DFT results

ScCoB2 (No. 38) / MACE-MPA-0 (machine-learned potential) / ΔEf: -0.33 eV per atom
HfVRuNi (P4mm) / MS-B86bl (remark: doubtful: it includes the strain energy of another functional's geometry) / ΔEf: -0.35 eV per atom
Mo2AsP (No. 25), 1 + 1 superlattice / RPA@r2SCAN / ΔEf: -0.47 eV per atom
CsKTlGaPb2 (No. 6), 2 + 2 superlattice / PET-OMat-S (machine-learned potential) / ΔEf: -0.14 eV per atom
4Hb-tantalum disulfide / rVV10 / ΔEf: -1.15 eV per atom; vs lab value: TaS2 (phase not stated): formation enthalpy = -354 kJ/mol, or -1.223 eV/atom (298.15 K)
SrMgCoGa2 (No. 123) / GGA-PBEsol / ΔEf: -0.28 eV per atom
Cu3Au-type ZrIr3 / GGA-PBEsol / ΔEf: -0.75 eV per atom
cobalt(II) selenide, freestanding sheet / HSE06 hybrid DFT (remark: doubtful: it includes the strain energy of another functional's geometry) / ΔEf: 0.18 eV per atom
YSeS (No. 47), 1 + 1 superlattice / DFT-LDA (remark: doubtful: it includes the strain energy of another functional's geometry) / ΔEf: -1.73 eV per atom
BaSrMg2Si2 (No. 99) / DFT-LDA (remark: doubtful: it includes the strain energy of another functional's geometry) / ΔEf: -0.43 eV per atom
Pb2HfZrO6 (No. 38), 2 + 2 superlattice / LAK (remark: doubtful: it includes the strain energy of another functional's geometry) / ΔEf: -2.87 eV per atom
HfSn2 (No. 63) / PET-MAD-S 1.6 (machine-learned potential) / ΔEf: -0.22 eV per atom
ZrPd2Ga (P63/mmc) / GGA-PBEsol / ΔEf: -0.78 eV per atom
Ba2CuAgSb2 (P-6m2), 1 + 1 superlattice / PET-OMat-S (machine-learned potential) / ΔEf: -0.71 eV per atom
AgCuAlGaSe2Te2 (P2), 2 + 2 superlattice / GGA-PBEsol / ΔEf: -0.36 eV per atom
Li2RuIrNi2Ga2 (No. 115), 1 + 1 superlattice / RPA@r2SCAN / ΔEf: -0.25 eV per atom
TaTiCo2 (P4/mmm), 1 + 1 superlattice / GGA-PBEsol / ΔEf: -0.25 eV per atom
HfMn4Zn (No. 216) / r2SCAN meta-GGA (remark: doubtful: a missing or small moment may come from starting with too little spin, or none) / ΔEf: 0.22 eV per atom
hexagonal lutetium oxide / GGA-PBEsol / ΔEf: -3.57 eV per atom; vs lab value: Lu2O3 (Ia-3): formation enthalpy = -449.8 kcal/mol (298 K)
Pd3CuIn (C2/c) / GGA-PBEsol / ΔEf: -0.34 eV per atom
Cu4Sn2BiSb (No. 187), 2 + 2 superlattice / GGA-PBEsol / ΔEf: -0.02 eV per atom
Sc2VPO8 (No. 119), 1 + 1 superlattice / vdW-DF-cx (remark: doubtful: it includes the strain energy of another functional's geometry) / ΔEf: -3.09 eV per atom
AgRuRh2Co2 (No. 25), 1 + 1 superlattice / TM (remark: doubtful: it includes the strain energy of another functional's geometry) / ΔEf: 0.26 eV per atom
PdCuIn2Bi (No. 156) / r2SCAN meta-GGA / ΔEf: -0.12 eV per atom
Mg2Cd2CoCu3 (P4mm), 1 + 1 superlattice / HSE06 hybrid DFT (remark: doubtful: it includes the strain energy of another functional's geometry) / ΔEf: -0.04 eV per atom
LaCoNi (No. 74) / PET-OMat-S (machine-learned potential) / ΔEf: -0.20 eV per atom
LiNbFePb (No. 216) / RPA@r2SCAN / ΔEf: 0.01 eV per atom
Sc4SnGeS2 (No. 10), 1 + 1 superlattice / r2SCAN meta-GGA (remark: doubtful: it includes the strain energy of another functional's geometry) / ΔEf: -1.36 eV per atom
NiPtAu2Ag4 (No. 6), 1 + 1 superlattice / r2SCAN meta-GGA / ΔEf: 0.05 eV per atom
Sc2AuCd (No. 123) / RPA@r2SCAN / ΔEf: -0.56 eV per atom
Ni6SnSb (P-6m2), 1 + 1 superlattice / HSE06 hybrid DFT (remark: doubtful: it includes the strain energy of another functional's geometry) / ΔEf: -0.17 eV per atom
Ta2AsP (No. 25), 2 + 2 superlattice / DFT-LDA (remark: doubtful: it includes the strain energy of another functional's geometry) / ΔEf: -0.78 eV per atom